compound  space group  method  result
In2Al3P5  I-4m2  DFT (PBEsol)  second-order elastic constant C13 61.05 GPa; second-order elastic constant C33 111.0 GPa; second-order elastic constant C44 51.04 GPa; Poisson's ratio (Hill) 0.285; Vickers hardness (empirical model) 5.940 GPa; polycrystalline P-wave velocity 6.149 km s⁻¹
MgZnSi2P4  I-4  DFT (PBEsol)  second-order elastic constant C13 67.13 GPa; second-order elastic constant C33 113.2 GPa; second-order elastic constant C44 56.17 GPa; Poisson's ratio (Hill) 0.287; polycrystalline P-wave velocity 7.007 km s⁻¹; shear sound speed (polycrystalline) 3.832 km s⁻¹